Simulation summary

- Cu2RuO5 in Immm, no. 71: DFT-r2SCAN magnetic moment per atom 0.00 μB/atom
- Sc4N in R-3m, no. 166: DFT-r2SCAN (remark: the magnetic order is undecided) magnetic moment per atom 0.30 μB/atom
- ZrOsB4 in Pbam, no. 55: DFT-r2SCAN magnetic moment per atom 0.00 μB/atom
- Ag2Be2SnS5 in Pc, no. 7: r2SCAN+rVV10 magnetic moment per atom 0.00 μB/atom
- ScCrTe2 in P-3m1, no. 164: DFT-r2SCAN magnetic moment per atom 0.00 μB/atom
- Cu2MoO6 in C2/m, no. 12: r2SCAN+rVV10 (remark: the magnetic order is undecided) magnetic moment per atom 0.00 μB/atom
- RuTcO4 in P21: DFT-r2SCAN magnetic moment per atom 0.00 μB/atom
- CaIr5Si3 in P4/mmm: DFT-r2SCAN magnetic moment per atom 0.00 μB/atom
- BaPt3Zn2P2 in P-3m1: DFT-r2SCAN magnetic moment per atom 0.00 μB/atom
- Sc2SbSe in Pmmn, no. 59: DFT-r2SCAN magnetic moment per atom 0.00 μB/atom
- Sr6Nb4O15 in C2/c: DFT-r2SCAN magnetic moment per atom 0.00 μB/atom
- Fe2Au5As3 in I4/mmm, no. 139: r2SCAN+rVV10 magnetic moment per atom 0.00 μB/atom
- Pb2TiReO6 in C2/m: DFT-HSE06 magnetic moment per atom 0.00 μB/atom
- ScF3 (scandium fluoride) in P-62c, no. 190: DFT-r2SCAN magnetic moment per atom 0.00 μB/atom
- Ag3GaI4 in P2, no. 3: r2SCAN+rVV10 magnetic moment per atom 0.00 μB/atom
- NiBTe3 in P-31m, no. 162: r2SCAN+rVV10 magnetic moment per atom 0.00 μB/atom
- Ti6MnGe in Pmna, no. 53: DFT-r2SCAN magnetic moment per atom 0.00 μB/atom
- K2La4Al3Nb2WO18 in P-3, no. 147: DFT-HSE06 magnetic moment per atom 0.00 μB/atom
- FeNi4AsTe2 in Pc, no. 7: DFT-r2SCAN magnetic moment per atom 0.00 μB/atom
- TlAg2IO6 in R-3, no. 148: r2SCAN+rVV10 magnetic moment per atom 0.00 μB/atom
- Be3CO in R-3, no. 148: DFT-r2SCAN magnetic moment per atom 0.00 μB/atom
- K3Ta2TcO8F in P4/mmm, no. 123: DFT-r2SCAN magnetic moment per atom 0.00 μB/atom
- Ba3Sc4O9 in R-3, no. 148: DFT-HSE06 magnetic moment per atom 0.00 μB/atom
- Y4CoSi2 in I4/mmm, no. 139: DFT-r2SCAN magnetic moment per atom 0.00 μB/atom